Calculated properties

rhombohedral Sr8SnPbO12 (space group R-3), +2% strain applied along the [11-20] axis; DFT-HSE06; theoretical electronic band gap 3.7 eV
HfSiO4 (space group I41/amd), -1% uniaxial strain along [001]; DFT-HSE06; mean strain normal to the load axis 0.303 %
trigonal RuCo6Ag3 (space group P3m1); optPBE-vdW (remark: doubtful: it includes the strain energy of another functional's geometry); ΔHf 0.2 eV per atom
trigonal Hf3ZrS5Te3 (space group P3m1), +2.4% (0001) biaxial strain; r²SCAN+D3(BJ); cell volume per atom 26 Å^3/atom
zinc-blende InP (space group F-43m), shear strain of +4.5% between the [001] and [110] directions; GLLB-SC; reciprocal of the direction-averaged inverse hole effective mass 0.186 m_0; vs experiment: unstrained InP (F-43m): hole mass 0.64 m_e (density-of-states)
double perovskite Sr2AlTaO6 (space group Fm-3m), +0.5% (110) biaxial strain; DFT-HSE06; theoretical minimum direct energy gap 4.748 eV; median energy of optical excitations 10.58 eV
monoclinic Ag8Al (space group C2/m); BLYP (remark: doubtful); DOS within ~0.2 eV of EF 0.231 states/eV per atom
InO (space group P41212); GLLB-SC; me* 0.66 m_0
tetragonal CrCo2Ni9 (space group P4/mmm); DFT-PBEsol; ΔHf 0.0 eV per atom
orthorhombic PtNO2F6 (space group Cmmm); DFT (LDA); total magnetic moment per atom 0.1 μB/atom
orthorhombic NiNO2F6 (space group Cmmm); rev-vdW-DF2; spin polarisation near the Fermi level -81.15 %; maximum local spin moment 0.341 μB
orthorhombic Ta3Cr5 (space group Cmmm), -1.5% strain applied along the [010] axis; DFT-r2SCAN; DOS within ~0.2 eV of EF 0.698 states/eV per atom; total energy per atom referenced to zero strain 1.838 meV atom⁻¹; tension-positive uniaxial stress -2.666 GPa
cubic TiV2Mn (space group Fm-3m), using the TiV2Mo cell parameters; MACE-MPA-0 (machine-learned potential); second-order elastic constant C11 145.1 GPa; second-order elastic constant C12 30.34 GPa; second-order elastic constant C44 -21.62 GPa
Ruddlesden–Popper Sr3V2O7, [100] axis strained by +3.6%, remaining dimensions unchanged; DFT-PBEsol (remark: doubtful); total energy per atom referenced to zero strain 12.92 meV atom⁻¹; tension-positive uniaxial stress 8.939 GPa
Cd3Zn3SSe5 (space group P3m1); PET-OMat-S+D3(BJ) (machine-learned potential); incompressibility 56 GPa
NaBeBi (space group P4/nmm); SevenNet-0 (machine-learned potential); lowest zone-center optical phonon frequency (negative if imaginary) 31.12 1/cm